{"formula": "InGaZnO₄ in a low-density amorphous state at 5.53 g/cm³", "case": "Zn atom (bonded to 4 O at 1.93 to 2.09 Å), quenched structure 8, no defects", "xc": "r2SCAN", "remark": "such values missed their lab check; a learned potential made the glass", "electric quadrupole interaction constant C_Q(⁶⁷Zn) [MHz]": 27.9, "electric field gradient asymmetry parameter": 0.27}
{"formula": "amorphous In-Zn oxide (In:Zn = 1:5)", "case": "Zn atom (bonded to 5 O; 2.73 Å from the defect) at interstitial H (charge +1; as a hydroxyl; nearest metals Zn at 2.4 Å, Zn at 2.4 Å, Zn at 2.6 Å, Zn at 2.7 Å and Zn at 2.7 Å)", "xc": "HSE06 on r2SCAN geometries", "remark": "such values missed their lab check; a learned potential made the glass", "electric quadrupole interaction constant C_Q(⁶⁷Zn) [MHz]": 16.3}
{"formula": "amorphous multicomponent oxide with In, Ga and Zn cations in a mole ratio of 1:3:6", "case": "Zn atom (bonded to 4 O; 3.58 Å from the defect) at interstitial H (charge -1; as H on metal; nearest metals Zn at 1.6 Å, Ga at 2.4 Å, Zn at 2.8 Å, Zn at 2.9 Å and Zn at 3.0 Å)", "xc": "LAK on r2SCAN geometries", "remark": "such values missed their lab check; a learned potential made the glass; usually not the lowest form at this charge", "electric quadrupole interaction constant C_Q(⁶⁷Zn) [MHz]": 33.0}
{"formula": "amorphous In-Zn-O with In:Zn = 1:3", "case": "Zn atom (bonded to 5 O; to 4 O without the defect; 2.68 Å from the defect) at interstitial H (charge -1; as a hydroxyl; nearest metals Zn at 2.0 Å, Zn at 2.2 Å, Zn at 2.6 Å, In at 2.6 Å and Zn at 2.7 Å)", "xc": "LAK on r2SCAN geometries", "remark": "such values missed their lab check; a learned potential made the glass; it may ionize in a larger cell; metals trap two of the electrons, and in HSE06 such forms are almost never as stable as charge +1", "electric quadrupole interaction constant C_Q(⁶⁷Zn) [MHz]": -10.8}
{"formula": "amorphous multicomponent oxide with In, Ga and Zn cations in a mole ratio of 4:2:3", "case": "Zn atom (bonded to 5 O; 2.26 Å from the defect) at interstitial H (charge +1; as a hydroxyl; nearest metals Zn at 2.3 Å, Zn at 2.4 Å, Zn at 2.4 Å, In at 2.5 Å and Ga at 3.0 Å)", "xc": "r2SCAN", "remark": "such values missed their lab check; a learned potential made the glass", "electric quadrupole interaction constant C_Q(⁶⁷Zn) [MHz]": 10.0, "electric field gradient asymmetry parameter": 0.71}
{"formula": "amorphous Ga-Zn-O with Ga:Zn = 1:2", "case": "Zn atom (bonded to 4 O; 2.57 Å from the defect) at interstitial H (charge -1; as H on metal; nearest metals Zn at 1.6 Å, Zn at 1.6 Å, Zn at 2.6 Å, Zn at 2.8 Å and Zn at 3.5 Å)", "xc": "HSE06 on r2SCAN geometries", "remark": "such values missed their lab check; a learned potential made the glass; usually not the lowest form at this charge; includes a lasting rearrangement of the glass", "electric quadrupole interaction constant C_Q(⁶⁷Zn) [MHz]": 23.3}
{"formula": "amorphous multicomponent oxide with In, Ga and Zn cations in a mole ratio of 1:3:2", "case": "Zn atom (bonded to 4 O; 3.79 Å from the defect) at an O vacancy (charge 0; the missing O was bonded to 3 In and 1 Ga; nearest metals Ga at 1.7 Å, In at 2.2 Å, In at 2.5 Å, In at 2.6 Å and Zn at 3.1 Å)", "xc": "r2SCAN", "remark": "such values missed their lab check; a learned potential made the glass", "electric quadrupole interaction constant C_Q(⁶⁷Zn) [MHz]": 18.1, "electric field gradient asymmetry parameter": 0.23}
{"formula": "amorphous multicomponent oxide with In, Ga and Zn cations in a mole ratio of 1:1:2", "case": "Zn atom (bonded to 4 O; 3.18 Å from the defect) at an O vacancy (charge +2; the missing O was bonded to 2 In and 2 Zn; nearest metals Zn at 1.7 Å, In at 2.6 Å, Ga at 3.0 Å, Zn at 3.1 Å and Zn at 3.2 Å)", "xc": "r2SCAN", "remark": "such values missed their lab check; a learned potential made the glass; includes a lasting rearrangement of the glass", "electric quadrupole interaction constant C_Q(⁶⁷Zn) [MHz]": -28.5, "electric field gradient asymmetry parameter": 0.82}
{"formula": "amorphous In-Zn-O with In:Zn = 1:2", "case": "Zn atom (bonded to 4 O at 1.94 to 2.04 Å), quenched structure 1, no defects", "xc": "LAK on r2SCAN geometries", "remark": "such values missed their lab check; a learned potential made the glass", "electric quadrupole interaction constant C_Q(⁶⁷Zn) [MHz]": 29.5}
{"formula": "amorphous In-Ga-Zn oxide (In:Ga:Zn = 5:1:3)", "case": "Zn atom (bonded to 4 O; 3.27 Å from the defect) at interstitial H (charge +1; as a hydroxyl; nearest metals Zn at 2.6 Å, In at 2.8 Å, Zn at 2.8 Å, In at 2.9 Å and Ga at 3.0 Å)", "xc": "HSE06 on r2SCAN geometries", "remark": "such values missed their lab check; a learned potential made the glass; includes a lasting rearrangement of the glass", "electric quadrupole interaction constant C_Q(⁶⁷Zn) [MHz]": 29.1}